First-principles data

crystal; space group; theory; remark; result
cubic Re2Zr4N; Fd-3m; r2SCAN meta-GGA; -; "ε″ (interband, 3 eV) 20; ε″ (interband, 5 eV) 11"
In3AlAs4; P-43m; r2SCAN+rVV10 shifted to the HSE06 gap; -; "refractive index in the long-wavelength limit 3.22; high-frequency relative permittivity 10.4; n(589 nm) 3.67; direct optical absorption onset E_onset at 1 μm⁻¹ 1.09 eV; calculated absorption onset energy minus bandgap 0.05 eV; direct optical absorption onset E_onset at 10 μm⁻¹ 2.45 eV"
orthorhombic Ga2Zr5Se2; Cmce; r2SCAN meta-GGA; -; "per-atom electron population of the occupied Se(4p) states 4.4; Se 4p-band center vs. EF (occupied states) -5.34 eV"
trigonal V2MgAg2BaO8; P-3; r2SCAN meta-GGA; -; "magnitude of CQ(V) 0.228 MHz; highest V NQR frequency 0.049 MHz"
monoclinic FeTlF4; C2/c; r2SCAN+U; -; elastic constant C46 -9.6 GPa
Zr6In2C; P4/mmm; r2SCAN meta-GGA; -; net magnetic moment μ 0.00 μ_B/atom
tetragonal In4YCa3; P4/mmm; r2SCAN meta-GGA; metallic, and in good metals electrons carry most of the heat; "Pugh's ductility index (B/G) 1.81; longitudinal elastic wave velocity (vl) 3.85 km/s; transverse sound velocity 2.17 km/s; vm 2.42 km/s; Debye temperature 238 K; glass limit of κ_lat 0.50 W/m-K"
monoclinic Al4Ag2Ca3; C2/m; r2SCAN meta-GGA; -; "colour parameter L* 85; color coordinate a* -1; b* coordinate in CIELAB colour space 10; metric chroma C*ab 10"
hexagonal Mo3TlSe3; P63/m; r2SCAN+rVV10; -; "Vzz at the Se nucleus -7.54 ×10²¹ V/m²; asymmetry parameter η of the Se EFG tensor 0.70"
tetragonal PdHfSc2; P4/mmm; r2SCAN meta-GGA; -; "elastic constant C11 162 GPa; elastic constant C12 63.9 GPa; elastic constant C13 72.2 GPa; elastic constant C33 108 GPa; elastic constant C44 48.2 GPa; elastic constant C66 34.3 GPa"
monoclinic V2HfNa3S6; C2/m; r2SCAN meta-GGA; -; "me* (5° from [101]) 7.5 mₑ; conduction-band effective mass along b 29 mₑ"
monoclinic NbZnSr2O6; C2/m; r2SCAN meta-GGA; -; ρ_calc 5.68 g/cm^3
triclinic C15H19NO2; P-1; r2SCAN+rVV10; -; "per-atom electron population of the occupied C(2p) states 2.8; band center ε_2p − E_VBM of occupied C states -4.45 eV; per-atom electron population of the occupied H(1s) states 0.7; band center ε_1s − E_VBM of occupied H states -4.93 eV; per-atom electron population of the occupied O(2p) states 4.5; band center ε_2p − E_VBM of occupied O states -3.10 eV"
trigonal SnAgNaBr6; P312; r2SCAN+rVV10; -; "me* in the ab plane 0.59 mₑ; me* along c 0.44 mₑ"
cubic Al2RhTi3N; Fd-3m; r2SCAN meta-GGA; -; "ε″ (interband, 3 eV) 12; ε″ (interband, 5 eV) 10"
tetragonal SnInSc2; P4/mmm; r2SCAN meta-GGA; -; "reflectance at a wavelength of 450 nm 52 %; reflectance at a wavelength of 550 nm 49 %; reflectance at a wavelength of 633 nm 47 %; reflectance at a wavelength of 650 nm 48 %"
sulvanite-type copper niobium sulfide; -; r2SCAN meta-GGA; -; "per-atom electron population of the occupied Cu(3d) states 9.7; band center ε_3d − E_VBM of occupied Cu states -2.11 eV; per-atom electron population of the occupied Nb(4d) states 4.2; per-atom electron population of the occupied S(3p) states 4.6; band center ε_3p − E_VBM of occupied S states -3.48 eV"
rhombohedral Pt7Ca2SrB2; R-3m; r2SCAN meta-GGA; -; "dNN(Pt–B) 2.17 Å; nearest-neighbour Pt–Pt distance 2.75 Å; dNN(Sr–Pt) 3.15 Å; dNN(Ca–Pt) 3.20 Å"
tetragonal Al12GaZn3; P4/mmm; r2SCAN meta-GGA; -; "per-atom electron population of the occupied Al(3p) states 2.2; Al 3p-band center vs. EF (occupied states) -4.59 eV"
monoclinic AgPtPd3; C2/m; r2SCAN meta-GGA; -; m(Pt) 0.37 μB
monoclinic Sc2TmK3O6; C2/m; r2SCAN shifted to the HSE06 gap; -; "refractive index n for 589 nm light polarised normal to (001) 1.81; RI at 589 nm (along a) 1.89; refractive index nb at 589 nm 1.89"
monoclinic SnScCuSe3; P21/m; r2SCAN + SOC; -; r2SCAN Eg w/ SOC 0.87 eV
cubic PdNiF6; Fm-3m; r2SCAN+U; -; "per-atom electron population of the occupied Ni(3d) states 8.1; band center ε_3d − E_VBM of occupied Ni states -2.00 eV; per-atom electron population of the occupied Pd(4d) states 7.5; band center ε_4d − E_VBM of occupied Pd states -3.33 eV; per-atom electron population of the occupied F(2p) states 5.6; band center ε_2p − E_VBM of occupied F states -2.67 eV"
Pb2PdCl6; P21/c; r2SCAN+rVV10; -; "elastic constant C11 49.1 GPa; elastic constant C12 20.6 GPa; elastic constant C13 30.3 GPa; elastic constant C22 36.2 GPa; elastic constant C23 29.6 GPa; elastic constant C33 47.2 GPa"